First-principles data

According to DLPNO-CCSD(T)/CBS//B3LYP-D4 plus ωB97M-V/SMD solvation, the conversion of H2O2 and Zn(OH)(TeH)(H2O)2 to H2O and Zn(OH)(OTeH)(H2O)2 in an aqueous medium (in pure water, 1 M undissociated molecules, continuum solvation only) (remark: checked against only a few measurements) has a Gibbs free energy of reaction at 25 °C of -203.1 kJ mol⁻¹. At the LC-ωPBE-D3(BJ)/SMD//B3LYP-D4 level, the reaction H3PO4 + Mo(O)2(OH)(NHMo(O)2(OH)) ⟶ P(O)(OH)2(OMo(O)2(OH)) + Mo(O)2(OH)(NH2) (aqueous) (in pure water, 1 M undissociated molecules, continuum solvation only) (remark: checked against only a few measurements) shows a Gibbs free energy of reaction at 25 °C of -61.0 kJ mol⁻¹. At the LC-ωPBE-D3(BJ)/SMD//B3LYP-D4 level, the conversion of H2O and Al(OH)2(AsH2)(H2O) to AsH3 and Al(OH)3(H2O) in an aqueous medium (in pure water, 1 M undissociated molecules, continuum solvation only) (remark: checked against only a few measurements) shows a Gibbs free energy of reaction at 25 °C of -78.1 kJ mol⁻¹. At the ωB97M-V/C-PCM//B3LYP-D4 level, the aqueous exchange reaction with reactants H3PO4 + TiF3(OSi(OH)3) and products TiF3(OP(O)(OH)2) + Si(OH)4 (in pure water, 1 M undissociated molecules, continuum solvation only) (remark: checked against only a few measurements) shows a Gibbs free energy of reaction at 25 °C of 17.0 kJ mol⁻¹. At the PBE0-D3(BJ)/SMD//B3LYP-D4 level, the conversion of S(O)2(OH)(OOH) and GeH2(SiH3)2 to H2SO4 and GeH(OH)(SiH3)2 in an aqueous medium (in pure water, 1 M undissociated molecules, continuum solvation only) (remark: checked against only a few measurements) shows a Gibbs free energy of reaction at 25 °C of -363.8 kJ mol⁻¹. According to ωB97M-V/C-PCM//B3LYP-D4, the aqueous reaction H2O2 + H12OSi6 (SMILES O[SiH]1[SiH2][SiH2][SiH2][SiH2][SiH2]1) → H2O + H12O2Si6 (SMILES O[SiH]1O[SiH2][SiH2][SiH2][SiH2][SiH2]1) (in pure water, 1 M undissociated molecules, continuum solvation only) (remark: checked against only a few measurements) has a Gibbs free energy of reaction at 25 °C of -515.5 kJ mol⁻¹. At the ωB97M-V/SMD//B3LYP-D4 level, the reaction of Si(NH2)3(OSiF3) with H3PO4 in aqueous solution to form Si(OH)(NH2)3 and SiF3(OP(O)(OH)2) (in pure water, 1 M undissociated molecules, continuum solvation only) (remark: checked against only a few measurements) shows a Gibbs free energy of reaction at 25 °C of 34.4 kJ mol⁻¹ and a reaction electronic energy of 35.5 kJ mol⁻¹. At the ωB97M-V/C-PCM//B3LYP-D4 level, the aqueous reaction NH2OH + H16Si10 (SMILES [SiH2]1[SiH]2[SiH2][SiH]3[SiH2][SiH]1[SiH2][SiH]([SiH2]2)[SiH2]3) → H19NOSi10 (SMILES NO[SiH]1[SiH2][SiH]2[SiH2][SiH]([SiH3])[SiH2][SiH]([SiH2]1)[SiH2]2) (in pure water, 1 M undissociated molecules, continuum solvation only) (remark: checked against only a few measurements) shows a Gibbs free energy of reaction at 25 °C of -14.5 kJ mol⁻¹. According to PBE0-D3(BJ)/SMD//B3LYP-D4, the solution reaction HF + Ti(OH)3(OTiF2(OH)) → TiF3(OH) + Ti(OH)4 (solvent: water) (in pure water, 1 M undissociated molecules, continuum solvation only) (remark: checked against only a few measurements; the continuum hydrates HF too weakly) has a Gibbs free energy of reaction at 25 °C of -19.0 kJ mol⁻¹. According to ωB97M-V/SMD//B3LYP-D4, the aqueous reaction H2O + [SiF3(OAl(OH)3)]⁻ → SiF3(OH) + [Al(OH)4]⁻ (in pure water, 1 M undissociated molecules, continuum solvation only) (remark: checked against only a few measurements) has a Gibbs free energy of reaction at 25 °C of 41.5 kJ mol⁻¹ and a reaction electronic energy of 60.5 kJ mol⁻¹. At the ωB97M-V/C-PCM//B3LYP-D4 level, the aqueous reaction H3PO4 + Ga(OH)2(OGaCl2(H2O))(H2O) → P(O)(OH)2(OGaCl2(H2O)) + Ga(OH)3(H2O) (in pure water, 1 M undissociated molecules, continuum solvation only) (remark: checked against only a few measurements) shows a Gibbs free energy of reaction at 25 °C of 13.0 kJ mol⁻¹. At the DLPNO-CCSD(T)/CBS//B3LYP-D4 plus ωB97M-V/SMD solvation level, the conversion of H2O2 and GeH2F(SiH3) to H2O and GeH2F(OSiH3) in an aqueous medium (in pure water, 1 M undissociated molecules, continuum solvation only) (remark: checked against only a few measurements) shows a Gibbs free energy of reaction at 25 °C of -455.6 kJ mol⁻¹. At the DLPNO-CCSD(T)/CBS//B3LYP-D4 plus ωB97M-V/SMD solvation level, the aqueous reaction Si(OH)2(OSiH3)(C(CH3)3) + H3PO4 → Si(OH)2(C(CH3)3)(OP(O)(OH)2) + SiH3(OH) (in pure water, 1 M undissociated molecules, continuum solvation only) (remark: checked against only a few measurements) shows a Gibbs free energy of reaction at 25 °C of 8.3 kJ mol⁻¹. According to DLPNO-CCSD(T)/CBS//B3LYP-D4 plus ωB97M-V/SMD solvation, the conversion of H2O2 and Si(OH)(GeH3)2(SiH3) to H2O and Si(OH)(GeH3)(SiH3)(OGeH3) in an aqueous medium (in pure water, 1 M undissociated molecules, continuum solvation only) (remark: checked against only a few measurements) has a Gibbs free energy of reaction at 25 °C of -450.2 kJ mol⁻¹. According to ωB97M-V/SMD//B3LYP-D4, the aqueous reaction CH3C(O)OOH + Si(OH)3(SbH2) → CH3COOH + Si(OH)3(OSbH2) (undissociated molecules at 1 mol/L in pure water, no explicit solvent) (remark: checked against only a few measurements) has a Gibbs free energy of reaction at 25 °C of -438.5 kJ mol⁻¹ and a reaction electronic energy of -444.6 kJ mol⁻¹. At the PBE0-D3(BJ)/SMD//B3LYP-D4 level, the aqueous reaction HF + Ge(OH)(OGeH3)3 → GeH3(OH) + GeF(OH)(OGeH3)2 (undissociated molecules at 1 mol/L in pure water, no explicit solvent) (remark: checked against only a few measurements; the continuum hydrates HF too weakly) shows a Gibbs free energy of reaction at 25 °C of -25.2 kJ mol⁻¹. According to ωB97M-V/C-PCM//B3LYP-D4, the aqueous reaction NH2OH + H14Si9 (SMILES [SiH2]1[SiH]2[SiH2][SiH]3[SiH2][SiH]1[SiH2][SiH]3[SiH2]2) → H15NOSi9 (SMILES NO[Si]12[SiH2][SiH]3[SiH2][SiH]([SiH2][SiH]1[SiH2]3)[SiH2]2) + H2 (in pure water, 1 M undissociated molecules, continuum solvation only) (remark: checked against only a few measurements) has a Gibbs free energy of reaction at 25 °C of -35.3 kJ mol⁻¹. According to LC-ωPBE-D3(BJ)/SMD//B3LYP-D4, the conversion of SiF3(SiH2F) and H2O2 to SiF3(OSiH2F) and H2O in an aqueous medium (in pure water, 1 M undissociated molecules, continuum solvation only) (remark: checked against only a few measurements) has a Gibbs free energy of reaction at 25 °C of -563.3 kJ mol⁻¹. According to ωB97M-V/C-PCM//B3LYP-D4, the conversion of CH3C(O)OOH and Si(OH)3(SiF3) to CH3COOH and Si(OH)3(OSiF3) in an aqueous medium (in pure water, 1 M undissociated molecules, continuum solvation only) (remark: checked against only a few measurements) has a Gibbs free energy of reaction at 25 °C of -584.3 kJ mol⁻¹. According to ωB97M-V/C-PCM//B3LYP-D4, the aqueous reaction C2H12O4Si4 (SMILES C[Si]1(C)O[SiH2]O[SiH2]O[SiH2]O1) + HF → SiF(CH3)2(OSiH2OSiH2OSiH2OH) (in pure water, 1 M undissociated molecules, continuum solvation only) (remark: checked against only a few measurements) has a Gibbs free energy of reaction at 25 °C of -3.7 kJ mol⁻¹. According to ωB97M-V/C-PCM//B3LYP-D4, the conversion of HF and Zn(OH)(SeH)(H2O)2 to ZnF(OH)(H2O)2 and SeH2 in an aqueous medium (in pure water, 1 M undissociated molecules, continuum solvation only) (remark: checked against only a few measurements) has a Gibbs free energy of reaction at 25 °C of 14.7 kJ mol⁻¹. According to PBE0-D3(BJ)/SMD//B3LYP-D4, the aqueous reaction SiF3(Si(GeH3)3) + H2O2 → SiF3(OSi(GeH3)3) + H2O (undissociated molecules at 1 mol/L in pure water, no explicit solvent) (remark: checked against only a few measurements) has a Gibbs free energy of reaction at 25 °C of -476.2 kJ mol⁻¹. At the DLPNO-CCSD(T)/CBS//B3LYP-D4 plus ωB97M-V/SMD solvation level, the aqueous reaction HF + Si(OH)3(Si(GeH3)3) → SiF(OH)3 + SiH(GeH3)3 (undissociated molecules at 1 mol/L in pure water, no explicit solvent) (remark: checked against only a few measurements; the continuum hydrates HF too weakly) shows a Gibbs free energy of reaction at 25 °C of -147.7 kJ mol⁻¹. According to DLPNO-CCSD(T)/CBS//B3LYP-D4 plus ωB97M-V/SMD solvation, the solution reaction H2O2 + Al(NH2)2(NH3)(NHAl(NH2)2(NH3)) → Al(NH2)2(NH3)(OOH) + Al(NH2)3(NH3) (solvent: water) (in pure water, 1 M undissociated molecules, continuum solvation only) (remark: checked against only a few measurements) has a Gibbs free energy of reaction at 25 °C of -49.4 kJ mol⁻¹.